Calculated properties

- amorphous In-Ga-Zn-O (In:Ga:Zn = 1:1:4), O atom (bonded to 2 In and 2 Zn; 2.56 Å from the defect) at an O vacancy holding one H (charge -1; as H on metal; the missing O was bonded to 1 In and 2 Zn; nearest metals Zn at 1.6 Å, Zn at 1.8 Å, In at 1.8 Å, Zn at 2.8 Å and In at 2.9 Å): LAK on r²SCAN geometries (remark: such values missed their lab check; a learned potential made the glass; metals trap two of the electrons, and in HSE06 such forms are almost never as stable as charge +1) C_Q(¹⁷O) -1.69 MHz
- the reaction CH3CH2I* → CH3CHI* + H* on Mo(110) precovered with 3.6 PF3 per nm², 1.12 nm² cell: harmonic transition-state theory on r²SCAN+rVV10//rev-vdW-DF2 (remark: the same calculation in rev-vdW-DF2 missed its lab check on clean surfaces' barriers; the path may rise further; any barrier to entering the layer is left out; only an estimate, as no saddle converged; further bonds break past the saddle) common logarithm of the reaction probability per surface collision from the gas phase at 300 °C, layer blocking not included -0.1
- BN in F-43m, Ar migration by the interstitial mechanism, path: the lowest for long-range travel, charge 0: DFT-HSE06 (remark: not checked against measurements) activation barrier for hopping 1.19 eV
- monoclinic ZrO2, Cl–Nb defect pair (Cl(O)–Nb(Zr)), charge +1, spin 1/2, on the O site with 3 Zr at a mean 2.09 Å, about C1 symmetry, nucleus: O with 1 Nb at 2.10 Å and 3 Zr at 2.17 to 2.27 Å, 2.1 Å from the atom with the most spin: DFT-HSE06 ¹⁷O principal hyperfine coupling constant (smallest in magnitude) 1.10 MHz, ¹⁷O A-tensor eigenvalue of intermediate magnitude 1.83 MHz, largest-magnitude principal value of the ¹⁷O hyperfine tensor -9.67 MHz, core correction A_1c to the ¹⁷O Fermi-contact hyperfine coupling 1.25 MHz
- 3C-SiC, B–P defect pair (B(C)–P(Si)), 3C polytype, charge +1, spin 1/2, about Cs symmetry, nucleus: B with 1 P at 1.86 Å and 3 Si at 1.95 to 2.02 Å, part of the defect and with the most spin: DFT-HSE06 (remark: probably depends on the cell's size; in a test radical the isotropic part was over 25% off the all-electron value) A(¹¹B) principal value (smallest in magnitude) -11.7 MHz, ¹¹B principal hyperfine component A_2 (intermediate in magnitude) -12.1 MHz, ¹¹B principal hyperfine component A_zz (largest in magnitude) 55.6 MHz, core polarisation term of the ¹¹B isotropic HFCC -29.5 MHz
- NbN in P-6m2, C migration by the interstitial mechanism, at rest C takes a site of N and pushes that atom out, in the fastest direction, within the (001) plane: RPBE + harmonic transition-state theory on rescaled r²SCAN geometries and vibrations (remark: not checked against measurements; most of the impurity would be trapped at vacancies, so a measured diffusivity would be lower) log10 of the diffusion coefficient in m²/s at 100 °C -34.2, log10 of the diffusion coefficient in m²/s at 400 °C -21.8, log10 of the diffusion coefficient in m²/s at 800 °C -16.0, effective activation energy of diffusivity, −k_B d(ln D)/d(1/T), at 400 °C 2.07 eV, log₁₀ of the diffusivity prefactor in m²/s at 400 °C -6.3
- hydrolytic cleavage of the indium–nitrogen bond of the InN model compound In(OH)F(H2O)-NHIn(OH)2(H2O) by H3O⁺ in aqueous acid, 1 M etchant, +3 explicit H2O, hydrolytic cleavage: ωB97M-V/C-PCM//B3LYP-D4 (remark: this method missed its lab check; the change with temperature is unreliable; the metal has fewer neighbors than in many solids, so may react far more easily than its film; the metal may hold too few waters; ωB97M-V's barriers on metals are below measured ones; forms with a further bridge, which can be much lower, were left out) log10(k_Eyring/s⁻¹) per bond at 80 °C with 1 mol/L etchant -0.3, log10(k_Eyring/s⁻¹) per bond at 160 °C with 1 mol/L etchant 1.9
- rutile TiO2 with 1 Ti replaced by Sc and 1 O by Cl in a supercell of 16 formula units, space group Cm, lowest-energy configuration sampled, fully relaxed at zero pressure, a ≤ b in the parent rutile frame: PBEsol on r²SCAN+rVV10 geometries (remark: this method missed its lab check; the rutile cell can't hold a distortion that may lower it) high-frequency dielectric constant along a 6.67, electronic dielectric constant ε_∞ along b 6.67, high-frequency dielectric constant along c 8.02
- a-In-Zn-O (cation ratio In:Zn = 1:2), O atom (bonded to 1 In and 3 Zn at 1.92 to 2.22 Å), quenched structure 5, no defects: r²SCAN with semicore states (remark: such values missed their lab check; a learned potential made the glass) C_Q(¹⁷O) 0.92 MHz
- wurtzite GaN in P6_3mc, #186, In–H defect pair (In(Ga)–H(i)), net spin moment: 1 μB for charge 0, 0 μB for charge -1, metastable defect configuration for charge 0: DD-r²SCAN (remark: one charge is never the lowest (negative U); the pair isn't bound at some charges; such values missed their lab check) vertical emission energy for radiative capture of an electron by the defect in charge state 0 0.52 eV, vertical defect-to-conduction-band transition energy, initial charge -1 2.35 eV, E_em for hole capture at q = -1 (vertical, if radiative) 1.34 eV, optical ionization energy (vertical) for hole detrapping from charge 0 3.17 eV
- α-Al2O3 in R-3c, #167, Mg–Mg defect pair (Mg(Al)–Mg(Al)), charge +1, spin 3/2, about C1 symmetry, nucleus: O with 2 Al at 1.83 to 1.97 Å and 2 Mg at 1.99 to 2.28 Å, with the most spin, mean of 2 alike: r²SCAN on HSE06 geometries (remark: the ground state is unsure; in a test radical the isotropic part was over 25% off the all-electron value) ¹⁷O hyperfine coupling (A_xx + A_yy + A_zz)/3 -24.6 MHz, anisotropic part b of the ¹⁷O hyperfine interaction (A∥ = a_iso + 2b) -31.1 MHz
- am-Ga2O3, Ga atom (bonded to 5 O; 3.76 Å from the defect) at interstitial H (charge -1; as H on metal; nearest metals Ga at 1.6 Å, Ga at 2.3 Å, Ga at 3.0 Å, Ga at 3.1 Å and Ga at 3.2 Å): LAK on r²SCAN geometries (remark: such values missed their lab check; a learned potential made the glass; usually not the lowest form at this charge) ⁷¹Ga quadrupole coupling C_Q (eQV_zz/h) 9.0 MHz
- an O vacancy near the interface of HfO2 on GaN(0001), 3.7 Å into the amorphous HfO2 from interface 1, the Ga face, (0001), of GaN against HfO2, at a site bonded to 3 Hf: DFT-r2SCAN (remark: one site in one model; shallow levels aren't counted; includes a wider rearrangement of the stack; a lower structure may be missing) stable charge state across the GaN band gap 2 e
- Si_Sn in free-standing puckered monolayer SnS: r²SCAN+rVV10 + spin-orbit coupling (remark: the same atoms are lower as another defect; one charge is never the lowest in HSE06 (negative U); an unsure charge correction; such values missed their lab check) double acceptor level (-/2-) above E_v 2.01 eV, double acceptor level (-/2-) below E_c -0.22 eV, (-1/-2) transition level referenced to vacuum -2.95 eV
- ZrO2 in the antipolar Pbca structure, dual-substituted on the cation sublattice with 3.12% Ba and 6.25% Nb, zero stress, one Zr29Nb2BaO64 special quasirandom structure (SQS): DFT-PBEsol (remark: not checked against measurements) energy referenced to the polar Pca21 structure -12.5 meV per formula unit
- Al3Sc in Pm-3m, #221, Sb incorporated on the Sc sublattice, Δμ_i ≤ 0 and vacancy E_f ≥ 0 as the only bounds on the rich limits, no limits from other compounds: DFT-r2SCAN (remark: not checked against measurements) solution energy of Sb under Al-rich conditions, relative to bulk Sb 2.48 eV, solution energy of Sb under Sc-rich conditions, relative to bulk Sb 4.44 eV
- amorphous In-Zn oxide (In:Zn = 5:1), O atom (bonded to 4 In; 3.15 Å from the defect) (the higher in shift of 2 such) at an O vacancy (charge 0; the missing O was bonded to 3 In and 1 Zn; nearest metals In at 2.1 Å, Zn at 2.1 Å, In at 2.1 Å, In at 2.4 Å and In at 3.8 Å): DFT-r2SCAN (remark: not checked against measurements; a learned potential made the glass; it may ionize in a larger cell; with the core hole its sign may differ) initial-state oxygen 1s core-electron binding energy minus its mean value in the film without defects 0.17 eV, initial-state O 1s core-level shift (CLS) from the same atom's binding energy in the pristine structure 0.22 eV
- F_O-doped rutile-type GeO2 (P42/mnm) at 3.12% O-site occupancy (2.2×10^21 cm^-3), periodically repeated neutral dopants, lattice constants fixed at the undoped r2SCAN values, no SOC: HSE06 on r²SCAN geometries (remark: not checked against measurements) Fermi energy measured from the bottom of the conduction band in the dopant-free host with as many added electrons and a uniform neutralizing background 1.657 eV
- O interstitial in an amorphous In-Zn mixed oxide (In:Zn = 1:1 by moles of metal), per-site values, averaged: HISS (remark: a learned potential made the glass; not checked against measurements; it may sooner change its charge at most sites; a lower hop is often missed; the sites that gave a value needn't be typical) lowest single-hop barrier (charge -2, the spare oxide ion moves on) 0.77 eV
- B_Si substitution at the coincidence-site-lattice interface between tetragonal MoSi2(110) and bcc Ta(110), one solute per 1.06 nm² of interface, lattice-matched at 3:7 surface cells with a 24.7° twist, mismatch strain of 1.4% and -3.1% taken up by Ta: DFT-r2SCAN (remark: this method missed its lab check; an idealized interface, with no sites tried inside the Ta; the conductor would break within itself first) Rice-Wang strengthening energy per solute atom (positive = strengthening, negative = embrittling), solute remaining on the MoSi2 surface -0.16 eV, W_sep(segregated) − W_sep(clean) per unit area, solute on the MoSi2 fracture surface -0.02 J m-2
- crystalline InGaZnO4 (R3m) at a substitutional Mn doping level of 1.4×10²¹/cm³ (In-site fraction 11.1%), host crystal with unmixed Ga and Zn layers at its undoped r2SCAN lattice constants, regularly spaced neutral dopants, without spin-orbit effects: HSE06 on r²SCAN geometries (remark: not checked against measurements) theoretical average energy of the spin-majority Mn d gap state, referenced to the valence-band maximum 0.71 eV, theoretical low-energy edge of the majority-spin manganese d level in the forbidden gap, referenced to the valence band top 0.69 eV, theoretical E_top(Mn d, majority spin, in gap) − E_VBM 0.73 eV, filling fraction of the majority-spin Mn d state in the bandgap 100 %, Mn-projected weight of the spin-majority Mn d gap state 39 %
- the reaction Rh(MeCp)(chd)* → Rh(MeCp)* + chd* on Rh(211) precovered with 7.9 NH per nm², 1.78 nm² cell, chd: 1,3-cyclohexadiene: rev-vdW-DF2 (remark: this method missed its lab check on clean surfaces' barriers; DFT didn't follow the whole path; it binds differently on the clean surface; the clean surface's value is doubtful) change in apparent activation energy relative to the clean surface, both measured from the gas phase 3.78 eV
- NiSi in Pnma, #62, magnesium atoms randomly occupying silicon lattice sites, 6% of Si sites, equivalent to 3.1 per 100 total lattice sites: DFT-PBEsol theoretical density 6.01 g/cm3, volumetric strain with respect to the ideal crystal with an equal number of sites (error bar of at least 0.5 percentage points) 1.0 %
- the reaction SiH2I2* → SiHI2* + H* on Ni-terminated δ-Ni2Si(100) (axes b < a < c) precovered with 22.9 Ni per nm², 1.05 nm² cell: RPBE//rev-vdW-DF2 (remark: an adsorbed state may be short-lived; the saddle is mainly another motion than the bond's breaking; further bonds break past the saddle) E_a of the reverse step, with the products adsorbed apart as the reference 1.94 eV
- Se-for-anion substituted Pca21 HfO2, 1.56% of the anion sites, Hf32O63Se cell at zero stress, coherent polarization reversal via the tetragonal structure: DFT-PBEsol (remark: not checked against measurements; the tetragonal structure is no minimum here, so the path may pass by others) switching barrier E_b 98.5 meV per formula unit, energy offset of the reversed-polarization state from the starting state, without dopant migration 0.0 meV per formula unit, half the switched polarization along c 56.3 μC/cm2
- Al(111) (clean surface), ordered monolayer of the thiol C6HF5S (R-SH → RS* + ½ H2, R = pentafluorophenyl): optB88-vdW on rev-vdW-DF2 geometries (remark: this kind of calculation missed its lab check) most stable coverage by energy per molecule (among 2.9, 3.63 and 4.15) 2.90 molecules/nm²
- gas-phase dissociative ionization e⁻ + BMe2(SiMe3) → BMe2⁺ + SiMe3 + 2 e⁻: PBE0-D3(BJ)//ωB97X-D3(BJ) (remark: not checked against measurements) thermodynamic threshold energy at 0 K 9.55 eV
- the transition state of the gas-phase protolysis Zr(N(CH3)2)4 + CH3OH → Zr(N(CH3)2)3(CH3O) + HN(CH3)2, singlet path: ωB97X-D3(BJ) length of the breaking Zr–N bond 2.22 Å, Mayer bond index of the breaking Zr···N bond 0.61, length of the breaking H–O bond 1.08 Å, Mayer bond index of the breaking H···O bond 0.66, Zr···O separation in the nascent bond 2.34 Å, MBO of the forming Zr–O bond 0.38
- cubic BAs in F-43m, vanadium (V, which isn't a vacancy) on B's site, in the growth that favours it most, with chemical potentials relative to the elements of -1.84 eV for V and -0.24 eV for B: r²SCAN with HSE06 band edges (remark: not checked against measurements) E_f(q = +2, E_F = E_VBM) 4.31 eV, E_f(q = +1, E_F = E_VBM) 4.16 eV, E_f(q = 0, E_F = E_VBM) 4.56 eV, E_f(q = -1, E_F = E_VBM) 5.64 eV, E_f(q = -2, E_F = E_VBM) 8.02 eV, formation energy with the Fermi level at midgap 4.56 eV
- interstitial H near the Al2SiO5/GaN(0001) interface, in a-Al2SiO5, 1.8 Å from interface 1 with the Ga face (0001) of GaN, relaxed with 1 O bond(s) at charge +1 and 1 Si bond(s) at charge -1: DFT-HSE06 (remark: one site in one model; a metastable level; includes a wider rearrangement of the stack; the H stays a proton, with its electrons on the stack's own atoms; not converged with the cell's size; this method missed its lab check; includes rebonding) configuration-coordinate difference ΔQ between the 0 and -1 charge states 15.2 amu^½ Å
- CuAl2 in I4/mcm, #140, substitutional-interstitial W-O pair (W on the Al site), θ phase, supercell of 96 sites, pair separation 3.59 Å, 1 common host neighbour, O coordinated by 4 Al: RPBE on rescaled r²SCAN geometries (remark: not checked against measurements; the interaction reaches far, so further shells and periodic images may matter) E_bind (> 0 attractive, < 0 repulsive) 0.186 eV
- zinc-blende GaAs, Ir incorporated on the Ga sublattice, M_tot = 2 μ_B at q = 0, M_tot = 3 μ_B at q = -1: DD-r²SCAN (remark: the spin is unsure; such values missed their lab check) vertical emission energy for radiative capture of an electron by the defect in charge state 0 0.37 eV, vertical defect-to-conduction-band transition energy, initial charge -1 0.63 eV, E_em for hole capture at q = -1 (vertical, if radiative) 0.71 eV, optical ionization energy (vertical) for hole detrapping from charge 0 0.98 eV